{"formula": "orthorhombic AsInMgTe", "sg": "#29", "xc": "r2SCAN+rVV10", "mean atomic volume [A^3/atom]": 30.6}
{"formula": "LiY2CuSe4", "sg": "R3m", "xc": "r²SCAN", "bulk modulus B [GPa]": 51}
{"formula": "tetragonal niobium diiodide", "sg": "#119", "xc": "optB86b-vdW", "magnetic moment [Bohr magnetons per atom]": 0.00}
{"formula": "orthorhombic K4O13W4", "sg": "#63", "xc": "r²SCAN", "magnetic moment [Bohr magnetons per atom]": 0.00}
{"formula": "orthorhombic S3SbSc", "sg": "#62", "case": "neutral V_Sc, Sc-rich", "xc": "r²SCAN", "E_f [eV]": 7.73}
{"formula": "hexagonal Ag3In2Sc", "sg": "#189", "xc": "r²SCAN", "formation energy from the elements [eV per atom]": -0.11}
{"formula": "triclinic O20SbTi6Zr3", "sg": "#1", "xc": "r²SCAN", "calculated min. direct gap [eV]": 1.60}
{"formula": "hexagonal B2MgNi3(10-11)", "sg": "#180", "case": "no spin", "xc": "r²SCAN", "E_surf [J/m2]": 2.39}
{"formula": "hexagonal O19V7Y", "sg": "#186", "xc": "r²SCAN", "mass density [g/cc]": 2.28, "energy relative to the most stable decomposition products [meV atom⁻¹]": 49, "atomisation energy per atom [eV per atom]": 5.97}
{"formula": "rhombohedral Dy15O24Sb", "sg": "#146", "xc": "HSE", "remark": "4f levels left out", "calculated min. direct gap [eV]": 4.02, "calculated band-gap energy (incl. SOC) [eV]": 3.93}
{"formula": "tetragonal GaHg2NaTe4", "sg": "#121", "case": "face: (0 0 1)", "xc": "r2SCAN+rVV10", "remark": "with most of the surface rearranged", "{001} Wulff area fraction [%]": 30}
{"formula": "rhombohedral Al2C2Zr3", "sg": "#166", "xc": "r²SCAN", "formation energy from the elements [eV per atom]": -0.64}
{"formula": "Mg2Sb4SiI8", "sg": "P3m1", "xc": "r2SCAN+rVV10", "modulus of rigidity (G) [GPa]": 9, "Young's modulus [GPa]": 23}
{"formula": "rhombohedral In2O11Ta4", "sg": "#167", "xc": "r²SCAN", "remark": "with spin-orbit coupling", "energy relative to the most stable decomposition products [meV atom⁻¹]": 52}
{"formula": "NbO-type rhenium mononitride", "xc": "r²SCAN", "formation energy from the elements [eV per atom]": -0.05}
{"formula": "tetragonal As4Ga5Sb", "sg": "#82", "xc": "HSE", "calculated min. direct gap [eV]": 1.26, "calculated band-gap energy (incl. SOC) [eV]": 1.11}
{"formula": "cubic Cu4LiTh", "sg": "#216", "case": "slab: large", "xc": "RPBE", "adsorption energy of atomic carbon at the GGA-RPBE level [eV]": 1.75}
{"formula": "rhombohedral B2CoO6V", "sg": "#148", "xc": "r²SCAN", "formation energy from the elements [eV per atom]": -2.29}
{"formula": "tetragonal scandium molybdate", "sg": "#113", "xc": "r²SCAN", "formation energy from the elements [eV per atom]": -2.61}
{"formula": "tetragonal Ge7NaSb7Ta7", "sg": "#129", "xc": "r2SCAN+rVV10", "mean atomic volume [A^3/atom]": 19.6}
{"formula": "rhombohedral F6LiPd", "sg": "#148", "xc": "HSE", "calculated band-gap energy [eV]": 0.83}
{"formula": "delta-tungsten trioxide", "xc": "HSE", "calculated min. direct gap [eV]": 2.99, "calculated band-gap energy (incl. SOC) [eV]": 2.96, "experiment": "band gap 2.6 eV (δ (triclinic), before transition to ε phase near -40 C)"}
{"formula": "orthorhombic N3Re2(010)", "sg": "#63", "xc": "r²SCAN", "electron work function [eV]": 6.22}
{"formula": "orthorhombic zinc orthoborate", "sg": "#58", "xc": "HSE", "calculated min. direct gap [eV]": 4.80}